Calculated properties

Task: estimate the LAK with a full core hole on r2SCAN geometries result for the O atom (of those within 4 Å) whose 1s level changes most at an O vacancy (charge +2) in a-InGaZnO₄ cooled at a rate of 3 × 10¹² K/s (remark: such values missed their lab check; a learned potential made the glass; some sites aren't minima in HSE06; some sites include a lasting rearrangement of the glass).
Answer: centroid of the O K-edge absorption (over 528 to 548 eV, with 1 eV broadening, calibrated to ZnO's measured peak, highest of 16 sites) 539.05 eV, scatter (1σ) of the centroid of the O K-edge absorption (over 16 sites) 0.31 eV, shift of the onset of the O K-edge absorption (relative to the same atom without the defect, mean over 16 sites) -0.12 eV, shift of the onset of the O K-edge absorption (relative to the same atom without the defect, lowest of 16 sites) -1.06 eV, shift of the onset of the O K-edge absorption (relative to the same atom without the defect, highest of 16 sites) 1.13 eV and scatter (1σ) of the shift of the onset of the O K-edge absorption (over 16 sites) 0.55 eV

Task: estimate the RPBE on r2SCAN geometries result for Nb_i in amorphous Ta₃₆Si₁₄N₅₀ (geometry-optimized from the largest cavities, site average) (remark: the same calculation in r2SCAN missed its lab check; a learned potential made the glass; the glass settled further at some sites; some hops end in hardly any well; single hops understate the barrier to diffusion).
Answer: barrier of the easiest single hop 1.46 eV and solution energy at the easiest hop's saddle (against bulk Nb) 1.44 eV

Task: estimate the PBEsol ΔSCF on HSE06 geometries result for a Si atom (bonded to 4 Si at 2.35 to 2.37 Å; 7.2 Å into the Si from the Si/SiO2 interface at the channel's upper face) in a stack of Hf₀.₅Zr₀.₅O₂/SiO₂/(001) Si heterostructure (remark: atoms' shifts narrowly missed their lab check; one small model of the interface; the frozen core made Si's shifts 12% too large in test molecules).
Answer: core-level Si 2p binding-energy shift (relative to the mean line inside the Si) 0.00 eV, initial-state part of the Si 2p shift (relative to the mean line inside the Si) 0.00 eV and final-state (screening) part of the Si 2p shift (relative to the mean line inside the Si) 0.00 eV

Task: estimate the r2SCAN ΔSCF on r2SCAN+rVV10 geometries result for a C atom (bonded to 3 H and N; one of 2 alike) of intact adsorbed 1,3-dimethylimidazol-2-ylidene on dehydrated amorphous SiO₂ surface exposing strained silicon atoms and bearing 1.4 free OH groups per square nanometer (areal coverage of 0.69 per square nanometer) (remark: not checked against measurements; one small patch, and a learned potential made the glass; the surface is metastable, as it has a lower form).
Answer: core-level C 1s binding-energy shift (relative to C bonded to 3 H and N in gaseous IMe) 0.56 eV, initial-state part of the C 1s shift (relative to C bonded to 3 H and N in gaseous IMe) 1.32 eV and final-state (screening) part of the C 1s shift (relative to C bonded to 3 H and N in gaseous IMe) -0.76 eV

Task: estimate the r2SCAN+rVV10 result for layered hexagonal (held flat) Al0.83Sc0.17N with compensating vacancies on 4.17% of the cation sites and compensating vacancies on 4.17% of the N sites (zero pressure, one Al₃₈Sc₈N₄₆ SQS) (remark: not checked against measurements).
Answer: energy relative to the wurtzite phase 77.0 meV per formula unit

Q: What does PBEsol on r2SCAN+rVV10 geometries give for a slab model of the orthorhombic Pbcn ZrO₂ (100) surface (free-standing, 2 cation layers) (indices in the a, b, c = 5.0, 5.6, 5.2 Å setting, adsorbate-free) (remark: not checked against measurements)?
A: The energy of the crystal that it was cut from relative to the bulk monoclinic (P21/c) phase is 159.5 meV per cation.

Q: What does HSE06 (partly with r2SCAN force constants) + T-matrix and Boltzmann transport give for Mn on Si's site in beta-Si3N4 in P63/m (charge -2, 5 unpaired electrons, no free-carrier scattering, 1e20 defects/cm³, averaged over directions) (remark: the same calculation in r2SCAN missed its lab check on dopants that give free carriers; the defect's scattering is probably a little low; leaves out scattering by the defect's spin or reorientation; may not be converged in the phonon mesh; this method makes the pure crystal's conductivity far too high; a defect's relative effect may be much too large)?
A: The reduction of the lattice thermal conductivity at 300 K is 64 %.

Q: What does LAK on r2SCAN geometries give for an O atom (bonded to 1 In and 3 Zn; to 2 In and 2 Zn without the defect; 1.81 Å from the defect) at an O vacancy (charge +2; the missing O was bonded to 4 Zn; nearest metals Zn at 1.7 Å, Zn at 2.1 Å, Zn at 2.9 Å, Zn at 2.9 Å and Zn at 3.0 Å) in amorphous In-Zn mixed oxide with a molar In-to-Zn ratio of 1:5 (remark: such values missed their lab check; a learned potential made the glass)?
A: The quadrupole coupling C_Q of ¹⁷O is 3.75 MHz.

Q: What does optB88-vdW//rev-vdW-DF2 give for SiCl2OCH(CH2N(CH3)2)(CH3) adsorbed on Si-terminated NiSi2(111) (remark: the same calculation in rev-vdW-DF2 missed its lab check)?
A: The formation energy (against CH4(g), NH3(g), H2O(g), SiH4(g), HCl(g) and H2(g)) is 0.15 eV.

Task: estimate the optB88-vdW//rev-vdW-DF2 result for the reaction HCOOH* → HCOO* + H* on Rh(111) precovered with 6.0 CO per nm² (1.01 nm² cell) (remark: the same calculation in rev-vdW-DF2 missed its lab check on clean surfaces' barriers; any barrier to entering the layer is left out).
Answer: energy of the transition state relative to the gas-phase reactant -0.45 eV

Task: estimate the ωB97M-V//ωB97X-D3(BJ) result for gaseous P(vinyl)2 (name: divinylphosphorus) (remark: not checked against measurements).
Answer: vertical ionization energy 7.40 eV, adiabatic ionization energy 7.33 eV, vertical electron affinity 1.17 eV, adiabatic electron affinity 1.31 eV and anion vertical detachment energy 1.34 eV

Task: estimate the ωB97M-V without VV10//ωB97X-D3(BJ) result for gaseous Ir(C4H6) (name: (butadiene)iridium) (remark: not checked against measurements).
Answer: mean static electronic polarizability 14.4 Å³